fluorinated α-Al2O3(0001), with 10.2 F per nm², ligand transfer F* + BCl3 → Cl* + BFCl2, which hands Cl to a top Al atom (originally bonded to 2 O and 2 F; already with 2 Cl in place of as many F), 1.37 nm² cell by RPBE//r2SCAN+rVV10 (remark: not checked against measurements; the ligand ends on another atom; the starting surface has a lower form) → ΔE_rxn (separated reactants → separated products) -0.28 eV
adsorbed SiH3Cl on the silicon-terminated (111) surface of CoSi2 already bearing 1.8 PF3 per square nanometer, periodic surface cell of 1.12 square nanometres by rev-vdW-DF2 (remark: this method missed its lab check on clean surfaces) → adsorption energy ΔE_ads (exothermic negative) -0.35 eV, change in adsorption energy relative to the clean surface (positive = weaker binding) -0.06 eV
Mg-substituted GaAlAs2 (P-4m2, 12.5% of the Al sublattice, dopant concentration 1.4×10²¹ cm⁻³), ordered alloy, neutral dopants in a periodic supercell, undoped r2SCAN lattice parameters, without SOC by HSE06 on r2SCAN geometries (remark: not checked against measurements) → v_doped/v_undoped (band velocity at the Fermi surface, supercell folding corrected) 0.95, fraction of spectral weight remaining in the unfolded band at the Fermi surface (FS) 83 %, proportion of the band's wavefunction weight on Mg sites at E = E_F 1.4 %, pre-doping band weight on the replaced atom at E_F 1.1 %
α-gallium oxide in R-3c, palladium at an interstitial site (Pd_i) by HSE06 (remark: a lower state may be missing; this method missed its lab check on levels) → FWHM at 300 K of the luminescence from electron capture by a centre of charge +3 0.81 eV
monoclinic zirconia in P21/c, pair made of strontium substituting for zirconium and a vacancy on the oxygen sublattice (Sr_Zr–V_O), charge +1, spin 1/2, on the O site with 3 Zr at a mean 2.09 Å, about C1 symmetry, nucleus: Zr with 7 O at 2.04 to 2.19 Å, 2.17 Å from the atom with the most spin by DD-PBE0 on HSE06 geometries (remark: this charge is never the stable one) → quadrupolar coupling constant of ⁹¹Zr -25.6 MHz, atomic spin population (Voronoi partitioning) -0.015 electrons
cubic BAs in F-43m, As on B's site next to Be on B's site, in its lowest form at each charge by r²SCAN (remark: not checked against measurements) → minimum principal component of the elastic dipole tensor for q = 0 (positive = expansive) 17.6 eV, P_2 (q = 0), elastic dipole tensor eigenvalue with P_1 ≤ P_2 ≤ P_3 (positive for expansion) 21.5 eV, largest principal value of the elastic dipole tensor in charge state 0 (positive for lattice expansion) 21.6 eV
the reactant complex of the gas-phase abstraction Al(CH3CH(CH3)O)(CH3)2 + O → Al(CH3C(CH3)O)(CH3)2 + OH, triplet by ωB97X-D3(BJ) → r_C–H (bond cleaved in the reaction) 1.11 angstrom, Mayer bond order (MBO) of the C–H bond cleaved during the reaction 0.93, oxygen–hydrogen distance for the bond that the reaction forms 4.52 angstrom, bond order (Mayer) of the O–H bond formed on going from reactants to products 0.00
elementary step Co(CH2CHCH2)(CO)3* + * → Co(CO)3* + CH2CHCH2* on Co(0001) by harmonic transition-state theory on RPBE//rev-vdW-DF2 (remark: a ligand is bound by another atom than usual; it probably has a faster way to split) → 200 °C forward rate constant, log10(k/s⁻¹) 11.7, 300 °C forward rate constant, log10(k/s⁻¹) 12.0, 400 °C forward rate constant, log10(k/s⁻¹) 12.2, log₁₀(k_−1/s⁻¹), reverse step, per site with θ = 1 for each reacting adsorbate, T = 300 °C 7.5
formation of HCO* and H* from HCHO* on the Ru(0001) slab with Cp preadsorbed at a surface density of 1.9 nm⁻², periodic surface cell of 1.59 square nanometres by harmonic transition-state theory on RPBE//rev-vdW-DF2 (remark: may be too fast, as any rise to the separated fragments isn't counted; a reactant or product has no intact minimum) → 200 °C forward rate constant, log10(k/s⁻¹) 12.6, 300 °C forward rate constant, log10(k/s⁻¹) 12.7, 400 °C forward rate constant, log10(k/s⁻¹) 12.7
rock-salt CaO with 1 Zn for Ca in 16 formula units, stress-free, space group Im-3m by GGA-PBEsol (remark: not checked against measurements; functionals give different space groups) → lowest Γ-point optical phonon frequency (32-atom cell, no LO-TO splitting) 27 cm⁻¹, highest Γ-point optical phonon frequency (32-atom cell, without LO-TO splitting) 474 cm⁻¹
amorphous In-Ga-Zn oxide (In:Ga:Zn = 2:1:3), Zn atom (bonded to 4 O; 3.69 Å from the defect) at an O vacancy holding one H (charge -1; as H on metal; the missing O was bonded to 1 In and 3 Zn; nearest metals In at 1.6 Å, Zn at 2.0 Å, Zn at 2.0 Å, Zn at 2.2 Å and Zn at 3.1 Å) by HSE06 on r2SCAN geometries (remark: such values missed their lab check; a learned potential made the glass; it may ionize in a larger cell; metals trap two of the electrons, and in HSE06 such forms are almost never as stable as charge +1) → C_Q (e²qQ/h) of ⁶⁷Zn 11.9 MHz
formation of C2H5* and I* from CH3CH2I* on the Mo(110) slab with EtCp preadsorbed at a surface density of 2.3 nm⁻², periodic surface cell of 1.75 square nanometres by rev-vdW-DF2 (remark: not checked against measurements) → reaction energy at infinite separation of the adsorbed species -1.89 eV
amorphous In-Ga oxide (In:Ga = 1:1), H atom (neighbours Ga at 1.56 Å (which has 3 O), In at 2.24 Å (5 O); nearest O at 2.69 and 2.85 Å) at an O vacancy holding one H (charge -1; as H on metal; the missing O was bonded to 2 In and 1 Ga; nearest metals Ga at 1.9 Å, In at 2.3 Å, In at 2.5 Å, In at 3.6 Å and Ga at 3.7 Å) by HSE06 on r2SCAN geometries (remark: such values missed their lab check, which had only other elements; a learned potential made the glass; it may ionize in a larger cell; metals trap two of the electrons, and in HSE06 such forms are almost never as stable as charge +1) → electric quadrupole coupling constant C_Q of the ²H nucleus 0.083 MHz, η_Q 0.10
MgO in Fm-3m, B on Mg's site next to N on O's site, charge +1, spin 1/2, about Cs symmetry, nucleus: O with 6 Mg at 2.08 to 2.18 Å, 2.93 Å from the atom with the most spin, mean of 2 alike by HSE06 (remark: this charge is never the stable one) → p contribution to the site's PAW-sphere spin magnetisation 0.040 electrons
SnH(CH3)3 + AlH3 → SnH2(CH3)2 + AlH2(CH3) (gas-phase ligand exchange) by transition-state theory with Eckart tunneling on PW6B95-D3(BJ)//ωB97X-D3(BJ) (remark: not checked against measurements) → log10 of the bimolecular rate constant in cm³/(molecule·s) at 100 °C (high-pressure limit) -16.5, log10 of the bimolecular rate constant in cm³/(molecule·s) at 200 °C (high-pressure limit) -15.9, log10 of the bimolecular rate constant in cm³/(molecule·s) at 300 °C (high-pressure limit) -15.5, log10 of the bimolecular rate constant in cm³/(molecule·s) at 400 °C (high-pressure limit) -15.2
fluorinated wurtzite-phase ZnO(10-10) carrying 11.9 F/nm², C atom (bonded to 3 H and N; one of 2 alike) of intact adsorbed SiMe3(NMe2), adsorbed at an areal density of 0.75/nm² by HSE06 ΔSCF on r2SCAN+rVV10 geometries (remark: not checked against measurements; the surface is metastable, as it has a lower form; a bond of the surface opens) → shift in carbon 1s binding energy from its value for C bonded to 3 H and one N in N,N-dimethyltrimethylsilylamine vapour 1.19 eV
gaseous Sn(SiH3)2, name: bis(silyl)tin by binary-encounter-Bethe (BEB) theory on G0W0 levels//ωB97X-D3(BJ) (remark: not checked against measurements) → total electron-impact ionization cross section at 70 eV 14.6 Å², total electron-impact ionization cross section at 100 eV 13.2 Å², total electron-impact ionization cross section at 200 eV 9.35 Å², total electron-impact ionization cross section at 500 eV 5.04 Å², total electron-impact ionization cross section at 1000 eV 2.95 Å²
otherwise H-terminated Si(001)-(2×1), reaction PCl3(g) → PCl2* + Cl* (dissociative adsorption) at the two atoms of one dimer (bare Si and bare Si), computational cell spanning 2.36 nm^2 by RPBE//r2SCAN+rVV10 (remark: not checked against measurements) → adsorption energy prior to reaction (negative values indicate binding) 0.00 eV, product energy relative to the isolated reactants -2.09 eV
ordered Hf0.5Zr0.5O2 in Pc, pair made of carbon substituting for oxygen and tungsten substituting for hafnium (C_O–W_Hf), polar orthorhombic phase, Hf and Zr in alternate (001) planes, charge +1, spin 1/2, on the O site with 2 Hf and 1 Zr at a mean 2.11 Å, about C1 symmetry, nucleus: W with 1 C at 1.85 Å and 6 O at 1.99 to 2.28 Å, part of the defect, 1.85 Å from the atom with the most spin by PBEsol on HSE06 geometries (remark: this charge is never the stable one) → atomic spin population (Voronoi partitioning) 0.167 electrons
adsorbate-free Ni(111) surface, ordered monolayer of the thiol C12H26S (R-SH → RS* + ½ H2, R = dodecyl), packing density 5.5 molecules/nm², 2 per supercell by r2SCAN+rVV10 on rev-vdW-DF2 geometries (remark: this kind of calculation missed its lab check; such changes were mostly too negative; not fully relaxed) → change in work function after coating (Δφ) -1.58 eV
the gas-phase dissociation Si(NH2)(OMe)3 → Si(NH2)(OMe)2 + OCH3 by CCSD(T)//ωB97X-D3(BJ) (remark: not checked against measurements) → BDE at 0 K 5.38 eV
bare iridium (111) substrate, band of the C-C stretch of CH3 bonded to C (2 modes per cell) at the reacting site after the step ZnEt2 → ZnEt* + Et*, slab model with a cell area of 1.0 nm² by GGA-PBEsol (remark: not checked against measurements; the product may have lower forms) → absolute IR intensity A per cell (E-field perpendicular to the surface) 5.5 km/mol
CO adsorbed on bare ZrN(100), coverage 0.73 per nm², intact by r2SCAN+rVV10 (remark: this method missed its lab check; the program warned about an electronic state) → adsorbate binding energy E_b (more negative = stronger binding) -1.27 eV
(Si, Sn) co-doped monoclinic ZrO2 (P21/c) with 3.12% Si and 3.12% Sn on the cation sites, fully relaxed Zr30SiSnO64 supercell, one special quasi-random structure by GGA-PBEsol → average clamped static dielectric constant 20.0, lowest principal low-frequency permittivity at constant strain, electronic plus ionic 16.7, second-largest principal static permittivity at constant strain 20.5, largest principal static dielectric constant at fixed strain 22.7